When SnScCuTe2Se (No. 63) is calculated with r2SCAN shifted to the HSE06 gap, the theoretical optical absorption onset relative to Eg is 0.44 eV, the energy at which direct absorption first reaches 10 per micrometre is 1.83 eV, the optical absorption coefficient for vertical transitions at a wavelength of 589 nm is 34 per μm and the photovoltaic efficiency limit of a 0.5 μm film from direct optical transitions is 20.3 %. We ran r2SCAN+rVV10 on Sr5Bi2OS (P4/mmm) and found that its ratio of bulk modulus to shear modulus is 1.48, its longitudinal speed of sound is 3.94 km s⁻¹, its transverse elastic wave velocity vt is 2.35 km s⁻¹, its average speed of sound is 2.60 km s⁻¹, its θ_Debye is 247 K and its minimum phonon thermal conductivity is 0.49 W/m·K. When Al5Ag4 (No. 8) is calculated with r²SCAN, the minimum silver–aluminum bond distance d_min is 2.67 Å and the dNN(Al–Al) is 2.75 Å. When C17H14O2 (No. 9) is calculated with r2SCAN+rVV10, the average Bader charge of C is 0.05 e, the average Bader charge of H is 0.11 e and the average Bader charge of O is -1.21 e. When PaGeV2O8 (Cmm2) is calculated with r2SCAN+U, the volume is 11.1 Å3/atom. When Sn3MnV12 (No. 47) is calculated with r²SCAN, the net spin moment is 0.00 μ_B/atom. When Mn4SiAsP2 (No. 25) is calculated with r²SCAN, the incompressibility is 86 GPa. When Al3MnLa3Si2 (No. 189) is calculated with r²SCAN, the average Bader charge of La is 1.28 e, the average Bader charge of Mn is -0.71 e, the average Bader charge of Al is 0.17 e and the average Bader charge of Si is -1.83 e. We ran r2SCAN+U on NiMgP2O7 (No. 2) and found that its enthalpy of formation is -2.48 eV atom⁻¹. We ran r2SCAN + spin-orbit coupling on C12H14N2O2 (P-1) and found that its SOC-induced valence-band spin splitting is 0.00 meV, its k-linear spin-splitting coefficient of the valence band is 0.00 eV Å, its energy separation of the spin-split conduction bands is 0.00 meV and its coefficient α of the linear-in-k spin splitting in the conduction band is 0.00 eV Å. We ran r2SCAN + spin-orbit coupling on TlRbH2Cl4 (No. 97) and found that its SOC-induced valence-band spin splitting is 0.00 meV, its k-linear spin-splitting coefficient of the valence band is 0.05 eV Å, its energy separation of the spin-split conduction bands is 470 meV and its coefficient α of the linear-in-k spin splitting in the conduction band is 1.3 eV Å. When U2Tl2LiS6 (No. 12) is calculated with r2SCAN+rVV10, the average atomic basin volume of lithium from Bader analysis is 4.2 Å^3, the average atomic basin volume of thallium from Bader analysis is 31.3 Å^3, the average atomic basin volume of uranium from Bader analysis is 18.9 Å^3 and the average atomic basin volume of sulfur from Bader analysis is 31.3 Å^3. When Ru4Ca3Si4 (No. 217) is calculated with r²SCAN, the wavelength of the dip in R(λ) is 570 nm and the reflectivity at the dip is 37 %. When K3RbSb2O5 (No. 8) is calculated with r2SCAN + spin-orbit coupling, the bandgap (r2SCAN, SOC included) is 3.42 eV. We ran r2SCAN+rVV10 on AmCePo6 (No. 38) and found that its average Bader charge of Ce is 1.56 e, its average Bader charge of Am is 1.34 e and its average Bader charge of Po is -0.48 e. When TiAg3NaS4 (No. 215) is calculated with r²SCAN, the zz component of the Na electric-field-gradient tensor in its principal axis system is 0.00 ×10²¹ V/m², the zz component of the Ag electric-field-gradient tensor in its principal axis system is -4.45 ×10²¹ V/m², the asymmetry parameter of the electric field gradient at Ag is 0.00, the zz component of the Ti electric-field-gradient tensor in its principal axis system is 0.00 ×10²¹ V/m², the zz component of the S electric-field-gradient tensor in its principal axis system is -2.79 ×10²¹ V/m² and the asymmetry parameter of the electric field gradient at S is 0.00. We ran r²SCAN on Ti4PaLi3O12 (No. 204) and found that its convex hull distance ΔE_hull is 67 meV atom⁻¹, its crystal binding energy relative to isolated atoms is 6.35 eV atom⁻¹, its D_calc is 5.20 g/cc and its formation energy E_f calculated with spin–orbit coupling (SOC) is -3.154 eV atom⁻¹. When HfZr3C4 (Pm-3m) is calculated with r²SCAN, the elastic constant C11 is 485 GPa, the elastic constant C12 is 109 GPa and the elastic constant C44 is 171 GPa. We ran r²SCAN on Al3Cu2Mg2 (No. 12) and found that its enthalpy of formation is -0.17 eV atom⁻¹. When PtCoVTa (No. 47) is calculated with r²SCAN, the unscreened plasma frequency is 3.93 eV, the vF,rms is 3.99 ×10⁵ m/s, the electrical resistivity times electron MFP is 13.7 ×10⁻¹⁶ Ω m², the minimum plasma frequency is 3.61 eV, the ωp,max is 4.23 eV and the best-axis ρλ is 11.1 ×10⁻¹⁶ Ω m². We ran r²SCAN on V4Re (R-3m) and found that its resistivity × MFP, worst axis is 8.26 ×10⁻¹⁶ Ω m². When PdIrTi2 (No. 123) is calculated with r²SCAN, the average Bader charge of Ti is 1.40 e, the average Bader charge of Ir is -1.64 e and the average Bader charge of Pd is -1.16 e. When Cs2HPO4·2H2O (P21/c) is calculated with r2SCAN shifted to the HSE06 gap, the zero-frequency electronic refractive index is 1.55, the electronic dielectric constant is 2.41, the refractive index at 589 nm is 1.56, the long-wavelength birefringence is 0.015, the birefringence at 589 nm is 0.015 and the reciprocal dispersive power is 75. When the Mössbauer hyperfine parameters of 119Sn in SnCrO4 (No. 12) is calculated with r²SCAN, the tin isomer shift referenced to SnO2 or CaSnO3 is 0.10 mm/s, the electric quadrupole splitting at the tin nucleus is 0.42 mm/s, the zz component of the Sn electric-field-gradient tensor in its principal axis system is -4.79 ×10²¹ V/m² and the asymmetry parameter of the electric field gradient at Sn is 0.53.